According to transition-state theory on rev-vdW-DF2//r²SCAN+rVV10, the reaction Mo(NtBu)2(NMe2)2 → Mo(NtBu)2(NMe2)* + NMe2* (with further changes of bonds; Mo(NtBu)2(NMe2)2 = bis(tert-butylimido)bis(dimethylamido)molybdenum) on Cu2O(100) slab with 5.6 bridge-bonded OH per nm² (native Cu oxide model) (1.43 nm² slab cell, gas phase at 10 Pa) (remark: this method missed its lab check on sticking probabilities; a lower path may exist; with estimated vibrations) has a log10 of the rate constant from the adsorbed state in s⁻¹ at 250 °C of 0.6. According to transition-state theory on optB88-vdW//r²SCAN+rVV10, the reaction Ru(EtCp)2 → Ru(EtCp)* + EtCp* (Ru(EtCp)2 = bis(ethylcyclopentadienyl)ruthenium) on Ru(0001), with a quarter layer of O in hcp hollows (2×2) (1.01 nm² cell, gas at 10 Pa) (remark: r2SCAN+rVV10 missed its lab check on sticking probabilities; a structure isn't fully relaxed; crowded by its periodic images; the saddle may be that of another motion; with estimated vibrations) has a log10 of the rate constant from the adsorbed state in s⁻¹ at 250 °C of -2.9. According to transition-state theory on rev-vdW-DF2//r²SCAN+rVV10, the reaction O-H* + HfCp2Me2 → O-Hf(C5H5)Me2* + CpH (HfCp2Me2 = bis(cyclopentadienyl)dimethylhafnium) at a full inhibitor layer of butanethiol (bound by BuSH + OH* → C4H9S* + H2O; 3.3 per nm²), less one molecule per cell, on amorphous HfO2 with 6.7 OH per nm² (1.19 nm² cell, gas at 10 Pa) (remark: not checked against measurements; one patch of a glass that a learned potential made; with estimated vibrations) has a log10 of the rate constant from the adsorbed state in s⁻¹ at 250 °C of -0.7. According to transition-state theory on rev-vdW-DF2//r²SCAN+rVV10, the reaction BuSH → C4H9* + S* + H* (in which further bonds part too; BuSH = butanethiol) on clean W(110) (1.13 nm² slab cell, gas phase at 10 Pa) (remark: this method missed its lab check on sticking probabilities; a lower path may exist; with estimated vibrations) has a log10 of the rate constant from the adsorbed state in s⁻¹ at 250 °C of 4.9. At the transition-state theory on rev-vdW-DF2//r²SCAN+rVV10 level, the reaction [C2H2N3]* + HfCl4 → Cl* + [C2H2N3]HfCl3* at a full inhibitor layer of 1,2,4-triazole (bound by triazole → C2H2N3* + ½ H2; 5.4 per nm²) on clean Cu(111) (1.48 nm² slab cell, gas phase at 10 Pa) (remark: not checked against measurements; from a constrained structure, not a true saddle; the top may be a constrained point on the way into the layer; with estimated vibrations) shows a log10 of the rate constant from the adsorbed state in s⁻¹ at 250 °C of 1.2. According to transition-state theory on optB88-vdW//r²SCAN+rVV10, the reaction [C2F3O2]* + MoCl5 → Cl* + [C2F3O2]MoCl4 at a full inhibitor layer of CF3COOH (bound by CF3COOH + NH2* → C2O2F3* + NH3; 3.4 per nm²), less one molecule per cell, on amorphous Si3N4 with 4.3×10¹⁴ cm⁻² NH2 and 4.3×10¹⁴ cm⁻² NH (1.16 nm² slab cell, gas phase at 10 Pa) (remark: not checked against measurements; its edge-sharing tetrahedra may be unusually reactive; one patch of a glass that a learned potential made; the slab has a lower form; with estimated vibrations) has a log10 of the rate constant from the adsorbed state in s⁻¹ at 400 °C of -5.0. At the transition-state theory on rev-vdW-DF2//r²SCAN+rVV10 level, the reaction [C2H3O2]* + HfCl4 → Cl* + [C2H3O2]HfCl3* at a full inhibitor layer of acetic acid (bound by AcOH + OH* → C2H3O2* + H2O; 3.8 per nm²) on disordered RuO2 layer on Ru(0001), with 3.8 OH per nm² (a model of ruthenium's native oxide) (1.57 nm² cell, gas at 10 Pa) (remark: not checked against measurements; from a constrained structure, not a true saddle; its electronic state is in doubt; one patch of a glass that a learned potential made; with estimated vibrations) shows a log10 of the rate constant from the adsorbed state in s⁻¹ at 250 °C of -5.8. According to transition-state theory on HSE06-D3(BJ)//r²SCAN+rVV10, the reaction O-H* + GeH4 → O-GeH3* + H2 on dried amorphous SiO2 with 1.4 × 10¹⁴ free OH/cm² and strained, exposed surface Si (1.45 nm² slab cell, gas phase at 10 Pa) (remark: r2SCAN+rVV10 missed its lab check on sticking probabilities; one patch of a glass that a learned potential made; the slab has a lower form; with estimated vibrations) has a log10 of the rate constant from the adsorbed state in s⁻¹ at 250 °C of -7.6.